First-principles data

Pd₂GaTe (space group Pmmn) by DFT (r2SCAN) → density 8.96 g/cm³, energy above competing phases 99 meV/atom, cohesive energy 3.76 eV/atom, states at Fermi level 0.41 per eV per atom
CsCl-type NiAl(110), without spin polarization by DFT (r2SCAN) → surface energy 1.8 J/m2
MgTi₄N₅ (space group Immm) by DFT (r2SCAN) → spin polarisation of the current, negative for the minority spin 0.00 %, lowest plasma frequency of any direction 3.24 eV, highest plasma frequency of any direction 6.32 eV, resistivity times mean free path 11.4 10⁻¹⁶ Ω m², resistivity times mean free path, along the best axis 7.6 10⁻¹⁶ Ω m², resistivity times mean free path, along the worst axis 23.2 10⁻¹⁶ Ω m²
AgHg2GaSe4 (space group I-42m) by DFT (r2SCAN) → shear modulus 15 GPa, Young's modulus 42 GPa
Ag₂CdGeTe₄ (space group Pc) by hybrid DFT (HSE06) → net moment 0.0 μB/atom
MnPd2Ag (space group I4/mmm), (100) surface by DFT (r2SCAN) → surface energy 1.4 J/m2
rhombohedral Sb₂Te₃ (space group R3̄m) by r²SCAN+rVV10 → calculated least direct gap 0.29 eV
Pd₂Zn (space group I4/mmm) by r²SCAN with the coupling to phonons → Sommerfeld coefficient γ in r2SCAN, with any correction for spin-orbit coupling 2.33 mJ/(mol K²)